HSE06 run on GeSSe, freestanding sheet finished: calculated band gap = 0.79 eV
PW91 run on GeSb2Te4 (I-4m2) finished: calculated band gap = 0.00 eV
PBE0@PBE run on Mo4SSe5Te2 (P3m1), -0.8% biaxial strain in the (0001) plane finished: calculated band gap = 1.40 eV
PBE run on Zn2CdSe3 (Cm), Imm2 atomic arrangement finished: calculated band gap = 0.82 eV